Simulation summary

With HSE06 on r2SCAN geometries, we obtain for an O atom (bonded to 3 Ga at 1.85 to 1.99 Å) in a-In-Ga-O (cation ratio In:Ga = 1:5) (defect-free, melt-quenched sample 7) (remark: such values missed their lab check; a learned potential made the glass) a quadrupole coupling C_Q of ¹⁷O of 6.63 MHz.